Calculated properties

chalcopyrite zinc silicon diarsenide / DFT-r2SCAN / total magnetic moment per atom 0.00 μB per atom
intermetallic ScTcRu2 (Fm-3m) / DFT-r2SCAN / total magnetic moment per atom 0.00 μB per atom